Calculated properties

| compound | symmetry | case | method | remark | calculated band gap [eV] | expt. |
|---|---|---|---|---|---|---|
| YAl$_5$N$_6$ | P-3m1 | - | DFT-HSE06 | - | 1.23 | - |
| Ba$_3$RhVO$_7$ | I4mm | - | DFT-PBEsol | - | 0.00 | - |
| ordered In$_{0.5}$Ga$_{0.5}$Se | R3m | with the lattice vectors of InGaS$_2$ | PBE+D3(BJ) | - | 0.76 | - |
| Sn$_2$Ge$_2$SSe$_3$ | Pm | [010]–[001] shear strain: +5.4% | HSE06@PBE | - | 1.07 | - |
| Mg$_3$PAs | Pmm2 | +3% biaxial (001) strain at constant perpendicular cell length | PW91 | - | 0.96 | - |
| AlInO$_3$ | R3c | - | DFT-PBE | - | 2.17 | - |
| ordered MoS$_{0.5}$Se$_{1.5}$ | P3m1 | - | GFN1-xTB (tight binding) | doubtful: it relaxed to a cell whose proportions differ from the given one's by over 8% | 0.80 | - |
| AgNO$_3$ | R-3c | - | PBE+D3 | doubtful: it relaxed to a cell whose proportions differ from the given one's by over 8% | 1.56 | - |
| demicheleite-(Br) (BiSBr) | - | - | rVV10 | - | 1.79 | optical gap = 1.96 eV (optical absorption) |
| Y$_3$InO | Pm-3m | - | HSEsol | - | 0.00 | - |
| NaCl-type AgCl | - | - | PBE+D3 | - | 0.90 | band gap = 3.33 eV |
| LaGaGe | I4$_1$md | - | vdW-DF-cx | - | 0.00 | - |